## yuanjiangite (AuSn), strained +4.5% in shear between [0001] and [11-20]
PBEsol results
remark: without LO-TO splitting
top zone-centre optical mode: 162 1/cm

## Sn2SbCl (P-6m2)
PBEsol results
cell volume per atom: 29.4 Å^3/atom

## LaBiAl2O6 (I-42m), -1% uniaxial strain along [001]
LAK results
computed band gap: 3.31 eV

## BaHf3O6 (P4/mmm)
PBEsol results
density: 9.407 g/cc
mean nearest-neighbour distance: 2.179 Å
a: 4.091 Å
lattice parameter c: 8.110 Å
d_avg (Hf site to first-shell neighbours): 2.409 Å